Hf4TeS3H4Br4 in R3m by rev-vdW-DF2 => mixing energy relative to HfSHBr and HfTeHBr in the R3m structure 5.106 meV per atom
Hf4Te3SH4Br4 in R3m, no. 160 by LDA (remark: doubtful: it includes the strain energy of another functional's geometry) => mixing energy relative to HfSHBr and HfTeHBr in the R3m structure 2.066 meV per atom